Hf1 O8 Si3 (space group Immm) was studied in DFT-r2SCAN, where its volume equals 9.0 Å³ per atom.

Mg2AgGaS4 (space group I-42m) was studied in DFT (LDA), where its volume equals 21.2 Å³ per atom.

Within SevenNet-0 (machine-learned potential), Ba1 O3 Pd1 (space group P6₃mc) is found to have a volume of 15.9 Å³ per atom.

Within r2SCAN+SOC, Ag2 Pd1 Y3 (space group P4/mmm) is found to have a volume of 23.0 Å³ per atom.